DFT results

Within r2SCAN meta-GGA, Li₂VHO₂ in P3̄m1 is found to have a nearest neighbours (V–O) of 2.02 Å and a nearest neighbours (Li–H) of 2.03 Å.